compound & space group & method & result \\
\hline
Tl$_2$CdCl$_2$F$_2$ & I4/mmm & DFT-r2SCAN & field gradient Vzz (Tl) 4.07 ×10²¹ V/m²; field gradient's asymmetry (Tl) 0.00; field gradient Vzz (Cd) -1.47 ×10²¹ V/m²; field gradient's asymmetry (Cd) 0.00; field gradient Vzz (Cl) 6.11 ×10²¹ V/m²; field gradient's asymmetry (Cl) 0.00 \\
Ag$_3$Au$_4$Ga & Immm & DFT-r2SCAN & field gradient Vzz (Ga) 4.47 ×10²¹ V/m²; field gradient's asymmetry (Ga) 0.89; quadrupole coupling size (Ga) 18.5 MHz; highest NQR line (Ga) 10.4 MHz \\
Nb$_4$CN & C2/m & DFT-r2SCAN & field gradient Vzz (C) 0.09 ×10²¹ V/m²; field gradient's asymmetry (C) 0.82; field gradient Vzz (N) 0.27 ×10²¹ V/m²; field gradient's asymmetry (N) 0.80; quadrupole coupling size (N) 0.136 MHz; highest NQR line (N) 0.129 MHz \\
Ta2WRu5B2 & P4/mbm & DFT-r2SCAN & field gradient Vzz (Ta) -17.7 ×10²¹ V/m²; field gradient's asymmetry (Ta) 0.61; quadrupole coupling size (Ta) 1358 MHz; highest NQR line (Ta) 280 MHz; field gradient Vzz (W) -17.2 ×10²¹ V/m²; field gradient's asymmetry (W) 0.00 \\
SrCu2Au4 & I4/mmm & DFT-r2SCAN & field gradient Vzz (Sr) 0.90 ×10²¹ V/m²; field gradient's asymmetry (Sr) 0.00; quadrupole coupling size (Sr) 6.61 MHz; highest NQR line (Sr) 1.10 MHz; field gradient Vzz (Cu) -0.17 ×10²¹ V/m²; field gradient's asymmetry (Cu) 0.00 \\
CaCu$_2$In$_5$ & Immm & DFT-r2SCAN & field gradient Vzz (Ca) 1.10 ×10²¹ V/m²; field gradient's asymmetry (Ca) 0.28; quadrupole coupling size (Ca) 1.08 MHz; highest NQR line (Ca) 0.230 MHz; field gradient Vzz (Cu) 1.23 ×10²¹ V/m²; field gradient's asymmetry (Cu) 0.48 \\
Ag$_2$Au$_3$ & P4/m & DFT-r2SCAN & field gradient Vzz (Ag) -1.93 ×10²¹ V/m²; field gradient's asymmetry (Ag) 0.69 \\
Tl2AgAlCl6 & P-3m1 & r2SCAN+rVV10 & field gradient Vzz (Tl) 1.07 ×10²¹ V/m²; field gradient's asymmetry (Tl) 0.00; field gradient Vzz (Ag) -3.05 ×10²¹ V/m²; field gradient's asymmetry (Ag) 0.00; field gradient Vzz (Al) 0.10 ×10²¹ V/m²; field gradient's asymmetry (Al) 0.00 \\
TaNb$_2$Zn & P4/mmm & DFT-r2SCAN & field gradient Vzz (Ta) 8.84 ×10²¹ V/m²; field gradient's asymmetry (Ta) 0.00; quadrupole coupling size (Ta) 678 MHz; highest NQR line (Ta) 145 MHz; field gradient Vzz (Nb) 4.65 ×10²¹ V/m²; field gradient's asymmetry (Nb) 0.00 \\
Y$_4$GaSbS$_9$ & Aea2 & DFT-r2SCAN & field gradient Vzz (Ga) -1.96 ×10²¹ V/m²; field gradient's asymmetry (Ga) 0.55; quadrupole coupling size (Ga) 8.12 MHz; highest NQR line (Ga) 4.26 MHz; field gradient Vzz (Sb) -25.7 ×10²¹ V/m²; field gradient's asymmetry (Sb) 0.65 \\
Na$_2$PbNpBr$_8$ & P2/m & r2SCAN+U & field gradient Vzz (Na) 0.68 ×10²¹ V/m²; field gradient's asymmetry (Na) 0.09; quadrupole coupling size (Na) 1.71 MHz; highest NQR line (Na) 0.854 MHz; field gradient Vzz (Pb) -33.2 ×10²¹ V/m²; field gradient's asymmetry (Pb) 0.24 \\
GaZr$_4$Se$_8$ & R$\bar{3}$m & r2SCAN+rVV10 & field gradient Vzz (Ga) 0.04 ×10²¹ V/m² \\
Er$_2$CuGe$_6$ & Amm2 & DFT-r2SCAN & field gradient Vzz (Cu) -0.95 ×10²¹ V/m²; field gradient's asymmetry (Cu) 0.32; quadrupole coupling size (Cu) 5.05 MHz; highest NQR line (Cu) 2.57 MHz \\
YCo$_2$As$_2$ & I4/mmm & DFT-r2SCAN & field gradient Vzz (Y) -2.12 ×10²¹ V/m²; field gradient's asymmetry (Y) 0.00; field gradient Vzz (Co) -2.80 ×10²¹ V/m²; field gradient's asymmetry (Co) 0.00; quadrupole coupling size (Co) 28.4 MHz; highest NQR line (Co) 6.10 MHz \\
K$_2$TlLaBr$_6$ & R3 & r2SCAN+rVV10 & field gradient Vzz (Tl) 4.06 ×10²¹ V/m²; field gradient's asymmetry (Tl) 0.00; field gradient Vzz (La) 0.74 ×10²¹ V/m²; field gradient's asymmetry (La) 0.00; quadrupole coupling size (La) 3.68 MHz; highest NQR line (La) 0.788 MHz \\
lead fluorobromide & P4/nmm & DFT-r2SCAN & field gradient Vzz (Pb) 8.87 ×10²¹ V/m²; field gradient's asymmetry (Pb) 0.00; field gradient Vzz (Br) -6.89 ×10²¹ V/m²; field gradient's asymmetry (Br) 0.00; quadrupole coupling size (Br) 51.4 MHz; highest NQR line (Br) 25.7 MHz \\